Calculated properties

r²SCAN+rVV10 run on NpSe2Cl2 (C2/m) finished: electron mass (along [101]) = 1.3 m_e, electron mass (along b) = 12 m_e, electron mass (at 2° from [10−1]) = 38 m_e
r²SCAN run on La2Pd4CuSi3 (P-4m2) finished: field gradient Vzz (La) = -4.43 ×10²¹ V/m², field gradient's asymmetry (La) = 0.02, quadrupole coupling size (La) = 22.1 MHz, highest NQR line (La) = 4.73 MHz, field gradient Vzz (Cu) = 4.47 ×10²¹ V/m², field gradient's asymmetry (Cu) = 0.00
HSE06 run on C12H18N4 (P21/c) finished: calculated band gap = 4.05 eV
r²SCAN run on ZnIn2Ga (P4/mmm) finished: electrons per atom (filled shells, Zn 3d) = 10, band centre from the Fermi level (filled shells, Zn 3d) = -7.69 eV, electrons per atom (filled shells, In 5s) = 1.3, band centre from the Fermi level (filled shells, In 5s) = -5.01 eV, electrons per atom (filled shells, In 5p) = 2.1, band centre from the Fermi level (filled shells, In 5p) = -3.93 eV
r²SCAN run on SrPdAl2 (Cmcm) finished: bulk modulus = 57 GPa
r²SCAN+U+rVV10 run on TlMnPdCl6 (P1) finished: energy above hull = 125 meV/atom, density = 3.97 g/cm³, formation energy with spin-orbit coupling = -0.959 eV/atom
r²SCAN+rVV10 shifted to the HSE06 gap run on CuGaI2Br2 (C2) finished: refractive index at 589 nm (at 5° from a) = 2.10, refractive index at 589 nm (along b) = 2.16, refractive index at 589 nm (nearly perpendicular to the ab plane) = 2.18
HSE06 run on CuSn(SO4)2 (P-1) finished: calculated band gap = 3.89 eV